amorphous Si28B24N54C8H10 cell representing SiBCN with 8 at.% H, reaction B-N + HF → B-F + H-N of one molecule with one B-N bond, for a typical B–N bond of 1.51 Å, with 2 N and 1 C neighbors on the attacked B and 1 B and 2 Si on the leaving N, whose other bonds make angles of 124° and 140° with this bond / r2SCAN on r2SCAN+rVV10 geometries (remark: the same calculation in r2SCAN+rVV10 missed its lab check on reaction energies; the glass is a bond-switching model; this glass's gap and easiest reactions may be those of defects; the attacked bond doesn't fully break) / energy of reaction from the separated gas molecule and glass, negative when energetically favored -0.70 eV
clean Cu(111) surface, O atom (bonded to H and O, and to Cu of the surface) of intact adsorbed H2O2, coverage = 1.14/nm2 / RPBE ΔSCF on r2SCAN+rVV10 geometries (remark: at best metastable, as a reacted form is lower) / E_B(O 1s) (E_F = 0, calibrated to one experimental line) 532.96 eV
β-Si3N4(0001) with 6.0 NH2 and 6.0 NH per nm², band of the symmetric N-H stretch of weakly hydrogen-bonded NH2 bonded to Hf and Si (one mode per cell) at the reacting site after the step N-HfCl3* + NH3 → N-HfCl2(NH2)* + HCl (earlier: HfCl4 binds at N-H and loses Cl as HCl), 1.5 nm² cell / PBEsol (remark: not checked against measurements; the product may have lower forms) / per-cell infrared absorption intensity for light polarized normal to the surface 0.6 km/mol
isolated neutral O–Zn atom pair, lowest-energy electronic solution found, head-on encounter, energy as E_CM / scalar-relativistic LDA (remark: not checked against measurements) / minimum internuclear distance at a collision energy of 1 eV 1.314 Å / minimum internuclear distance at a collision energy of 3 eV 1.259 Å / minimum internuclear distance at a collision energy of 10 eV 1.143 Å / minimum internuclear distance at a collision energy of 30 eV 0.982 Å / minimum internuclear distance at a collision energy of 100 eV 0.763 Å / minimum internuclear distance at a collision energy of 300 eV 0.566 Å
low-density amorphous structure of InGaZnO4 at 5.24 grams per cubic centimetre, Ga atom (bonded to 5 O; to 4 O without the defect; 3.39 Å from the defect) at an O vacancy holding two H (charge +2; as one H on metal and a hydroxyl; the missing O was bonded to 2 In and 2 Zn; nearest metals In at 2.0 Å, In at 2.2 Å, Zn at 2.2 Å, Zn at 2.3 Å and Ga at 3.4 Å) / HSE06 on r2SCAN geometries (remark: such values missed their lab check; a learned potential made the glass) / ⁷¹Ga quadrupole coupling constant (C_Q) 23.2 MHz
silicon, interstitial magnesium (Mg_i), net spin moment: 1 μB for charge +1, 0 μB for charge 0 / HISS (remark: depends on the cell's size; such values missed their lab check) / vertical emission energy for recombination of a valence band hole with the defect in charge state 0 1.38 eV / vertical valence-band-to-defect transition energy, initial charge +1 1.39 eV
amorphous Al2O3 surface bearing 7.2 OH groups per nm², reaction Mo(CO)6 → Mo(CO)5* + CO at a full inhibitor layer of (dimethylamino)dimethyl(octyl)silane (bound by SiMe2(nOct)(NMe2) + H* → SiC10H23* + C2H7N; 2.7 per nm²), less one molecule per cell,, 1.11 nm² supercell, gas pressure 10 Pa / transition-state theory on optB88-vdW//r2SCAN+rVV10 (remark: not checked against measurements; one patch of a glass that a learned potential made; the separated products may be too high; the slab has a lower form; with estimated vibrations) / Arrhenius activation energy for desorption of the gaseous product at 250 °C 0.35 eV / log10 of the first-order rate constant for desorption of the gaseous product in s⁻¹ at 250 °C 12.4
NHN* dissociation to N2* and H* on the Mo/N termination of β-Mo2N(001) / harmonic transition-state theory on optB88-vdW//rev-vdW-DF2 (remark: the same calculation in rev-vdW-DF2 missed its lab check on barriers) / log10 k_f(200 °C) in s⁻¹ 4.8 / log10 k_f(300 °C) in s⁻¹ 6.3 / log10 k_f(400 °C) in s⁻¹ 7.4 / log10 of the site-normalized backward rate constant in s⁻¹ at unit coverages, 300 °C 2.9
reaction cod* → cyclo[CH2CH2CHCHCH2CHCHCH]* + H* on Rh(111), cod: 1,5-cyclooctadiene / rev-vdW-DF2 (remark: this method missed its lab check) / transition-state energy relative to the adsorbed reactant 0.23 eV / apparent activation barrier, referenced to the gas-phase reactant -1.83 eV
YCd3 (Cmcm), r2SCAN structure, axes c < a < b / HSE06 / resistivity–mean free path product for transport along a, constant-λ approximation 20.2 ×10⁻¹⁶ Ω m² / ρ₀λ product along b (constant mean free path approximation) 17.9 ×10⁻¹⁶ Ω m² / ρλ along the c axis at constant λ 11.8 ×10⁻¹⁶ Ω m² / product of bulk resistivity and electron mean free path ρ_0λ (constant λ, conductivity averaged over directions) 15.8 ×10⁻¹⁶ Ω m²
monoclinic hafnium oxide, nitrogen-hydrogen pair (N_i–H_i), net magnetization 0 μB (q = +2), 1 μB (q = +1), metastable geometry for q = +2 / HSE06 (remark: one charge is never the lowest (negative U); one vibration describes it poorly; from an extrapolated curve; such barriers missed their lab check, and real ones can be far lower) / electron capture barrier E_b (classical, CCD, initial charge state q = +2) 0.08 eV
zinc sulfide (#216), intrinsic-type stacking fault on the (111) plane, p = 10×10²⁰ cm⁻³ / PBEsol on r2SCAN geometries (remark: not checked against measurements) / fault energy per unit area 13.9 mJ/m²
amorphous In-Ga-Zn oxide (In:Ga:Zn = 1:4:1), O atom (bonded to 1 In and 2 Ga at 1.87 to 2.18 Å), defect-free, quenched sample 1 / HSE06 on r2SCAN geometries (remark: such values missed their lab check; a learned potential made the glass) / electric quadrupole coupling constant C_Q of the O-17 nucleus 6.13 MHz
Al3Hf (#139), Al–vacancy pair on the Hf sublattice, D0_22 structure / PBEsol + transition-state theory with r2SCAN vibrations (remark: the same calculation in r2SCAN missed its lab check on diffusion in compounds; its lowest form is 2 × Hf vacancy plus Al interstitial; an unusually large prefactor, for which the harmonic approximation is untested) / log10 of the defect diffusion coefficient along the c axis in cm²/s at 300 °C -38.3
electron-induced heterolytic cleavage BO(OH) → B(OH)⁺ + O⁻ in the gas phase / CCSD(T)//ωB97X-D3(BJ) (remark: not checked against measurements) / thermodynamic threshold energy at 0 K 15.94 eV
adsorbed CH2CCHCCH on Al/Ir-terminated IrAl(110) / detailed balance with unit sticking on r2SCAN+rVV10//rev-vdW-DF2 (remark: the same calculation in rev-vdW-DF2 missed its lab check on binding energies) / log₁₀ of the desorption rate coefficient in s⁻¹ at 200 °C -22.4 / log₁₀ of the desorption rate coefficient in s⁻¹ at 300 °C -14.9 / log₁₀ of the desorption rate coefficient in s⁻¹ at 400 °C -9.7
short-circuited Mo(110)/Hf0.5Zr0.5O2(001)/Mo(110) capacitor with a monoclinic (P21/c) film, 8 cation planes thick, ordered alloy, clamped to the polar phase's lattice, twofold axis a along the polar phase's long axis, bcc Mo strained to fit the film, abrupt single-domain model / PBEsol with a finer k-mesh on r2SCAN+rVV10 geometries (remark: the same calculation in HSE06 missed its lab check) / (φ_n,top + φ_n,bottom)/2 0.83 eV / two-interface average hole barrier Φ_h 2.95 eV
YAl3N4 (#8), substitutional chromium on the aluminum site (CrAl), chemically ordered alloy, 2a site, 4 N neighbors, mean bond length 1.95 Å / DD-RSH-CAM (remark: this method missed its lab check) / lowest value of q among the stable charge states -1 e
tetragonal polymorph of HfO2 (P42/nmc) with 6.25% of its cation sites taken by Sc and 6.25% by Ta, zero pressure, one Hf28Sc2Ta2O64 SQS / HSE06 (remark: the same calculation in r2SCAN+rVV10 missed its lab check; the tetragonal cell is distorted, and is tetragonal only on average; the cell is held, and may deform if free; functionals disagree widely) / one third of the trace of the static dielectric tensor at fixed strain 46.0 / smallest principal component of the clamped static dielectric tensor 18.4 / second-largest principal static permittivity at constant strain 56.6 / largest principal static dielectric constant at fixed strain 63.0
gaseous RuMe2⁺, quartet, cation of: dimethylruthenium / ωB97M-V//ωB97X-D3(BJ) (remark: the doublet is spin-contaminated, so the true gap may differ much) / electronic energy difference E(doublet) − E(quartet) 0.37 eV
removal of one fluorine atom from an isolated SnF4(CO) molecule to leave SnF3(CO) / PBE0-D3(BJ)//ωB97X-D3(BJ) (remark: not checked against measurements) / ΔE_diss(0 K) 4.50 eV
gas-phase reaction Si(OEt)4 + H2S → Si(OEt)3(SH) + EtOH / ωB97M(2)//PBE0-D3(BJ) (remark: not checked against measurements) / enthalpy change of the reaction at 298 K 57.4 kJ/mol
monoclinic (P21/c) HfO2 with Al on 12.5% of the cation sites and Ta on 12.5% of the cation sites, stress-free, one quasi-random Hf24Al4Ta4O64 cell / r2SCAN+rVV10 / mean Bader charge on Al atoms 2.60 e / mean Bader charge on Hf atoms 2.72 e / mean Bader charge on Ta atoms 3.03 e / mean Bader charge on O atoms -1.37 e
(0001) surface of AlN with three quarters of the outermost aluminum atoms bonded to NH2 and the remainder to NH3, band of the Al-N stretch of NH3 bonded to Al (mixed with the motion of the slab's own bonds; wag of NH2 bonded to Al; 4 modes per cell), supercell cross-section 1.0 nm² / rev-vdW-DF2 (remark: the slab has an unscreened polarization field) / d_avg of the bonds involved in the stretching mode 1.943 Å
gaseous ZrI(NMe2)3 / PBE0-D3(BJ) / central-atom-to-ligand Zr-I distance 2.801 Å / central-atom-to-ligand Zr-N distance 2.016 Å / q(Zr) of the central atom, IAO 1.24 e / q_Bader(Zr), central atom 2.29 e
gas-phase dissociative attachment (e + MoO2(NH2)2 → NH2 + MoO2(NH2)⁻) / PBE0-D3(BJ)//ωB97X-D3(BJ) (remark: not checked against measurements) / thermodynamic threshold energy at 0 K 2.25 eV
conversion of aqueous [Ga(NO3)(H2O)5]²⁺ to [Ga(NO3)2(H2O)4]⁺ by uptake of NO3⁻ and loss of H2O, ligand, in any protonation state: nitrate / ωB97M-V/SMD//B3LYP-D4 with 12 explicit outer waters plus a DLPNO-CCSD(T) correction found without them (remark: the same calculation in ωB97M-V/SMD missed its lab check; the method's mean absolute error on like measurements is 2.3 log units) / log₁₀ K_bind (25 °C) 1.4
amorphous Si2N2O, reaction Si-O + NH3 → Si-NH2 + H-O of one molecule with one Si-O bond, at one 1.67 Å bond picked for a low product, with the attacked Si bonded to 2 O and 2 N, and the leaving O to 2 Si at an angle of 89° to the bond / r2SCAN+rVV10 (remark: barely checked against measurements; a learned potential made the glass; probably about 0.2 eV too low, to judge by coupled cluster on molecules; a higher saddle may lie on the way) / TS energy (relative to the isolated molecule and bare glass) 2.42 eV / E_a (from the molecule's lowest state next to the bond) 1.92 eV
GaN(0001) surface precovered with 3/4 ML OH and 1/4 ML H2O atop Ga, with 5.7 HF per nm² then adsorbed, 1.05 nm^2 surface supercell / rev-vdW-DF2//r2SCAN+rVV10 (remark: a rebuilt layer, which a real surface needn't reach; the polar slab has an unscreened field; the starting surface has a lower form) / change in the vacuum level from the unmodified surface, with potentials aligned deep in the slab 0.50 eV
reaction Ru(C2H5)Cp(CO)2* + H* → Ru(C2H5)(CO)2* + CpH* on Ru(0001) precovered with 7.5 H per nm², cell cross-section 1.59 nm^2 / RPBE//rev-vdW-DF2 (remark: a lower path, on which other bonds change too, may exist; DFT didn't follow the whole path; the clean surface's cell may differ in width; the clean surface's value is doubtful) / transition-state destabilization relative to the clean surface, both energies referenced to the gas (positive = less stable) 0.76 eV
amorphous InGaO_x (In/Ga = 1/1), In atom (bonded to 4 O at 2.01 to 2.12 Å), no defects, quench #4 / r2SCAN with semicore states (remark: such values missed their lab check, which had only other elements; a learned potential made the glass) / quadrupole coupling constant C_Q of ¹¹⁵In -355 MHz
scandium trialuminide (#221), free-standing [100] NW (diameter 1.3 nm), longitudinal transport at 300 K, one 32-atom Al24Sc8 unit per period / RPBE on rescaled r2SCAN geometries (remark: not checked against measurements) / G_ball (ΔE_F = -0.2 eV) 8.56 G₀ / G_ball (ΔE_F = -0.1 eV) 8.05 G₀ / G_ball (ΔE_F = +0.1 eV) 6.87 G₀ / G_ball (ΔE_F = +0.2 eV) 6.51 G₀